Formula	Space group	Case	lab value	Theory	E_vac − E_VBM [eV]
SnHfO3	-	sheet	-	MS2	5.73
ordered SnS₀.₅Se₀.₅	-	ultrathin sheet	-	PBEsol	4.29
In2TeSe	Cm	sheet, 1 layer	-	r2SCAN+rVV10	5.91
zinc silicon nitride (ZnSiN₂)	P3m1, No. 156	(112̄0) slab, film thickness 6.1 Å	-	PBEsol+D3(BJ)	5.43
wurtzite indium(III) nitride	P6₃mc, No. 186	(112̄0) slab, film thickness 9.0 Å	-	B3LYP	6.05
InGa2Al2P5	R3m	(11-20) surface, 7.8 Å film	-	vdW-DF2	5.61
Ga₃As₂Sb	P3m1, No. 156	(112̄0) slab, film thickness 6.2 Å	-	PBE+D3(BJ)	4.83
Pb₅S₃SeTe	R3m, No. 160	(112̄0) slab, film thickness 6.4 Å	-	HSEsol	4.82
BaCdSbF	P4/nmm	(100) surface, 6.8 Å film	-	r²SCAN	3.28
Cd₂PCl	-	(112̄0)-cut slab, ca. 9 Å thick, in the ordered crystal's own setting, outermost P sites occupied by As	-	PBEsol	5.22
ordered Cd₀.₅Hg₀.₅Te	-	(112̄0)-cut slab, ~9 Å slab cut parallel to the {110} planes of the cubic parent structure	-	PBE	5.05
ScZnInO₄	R3m, No. 160	(112̄0) slab, film thickness 3.4 Å	-	PBE	5.96
α-PtO2	P-3m1	sheet, 2 layers	-	HSE03	8.09
ordered Ga₀.₇₅Al₀.₂₅As	R3m, No. 160	(112̄0) slab, film thickness 4.0 Å	-	LDA	5.37
zinc-blende aluminum arsenide	F4̄3m, No. 216	(110) slab, film thickness 16.1 Å	AlAs (F-43m): ionisation energy = 6 eV	revPBE+D3(BJ)	5.27
InAl2PAs2	I-4m2	(100) surface, 4.1 Å film	-	PBEsol	5.30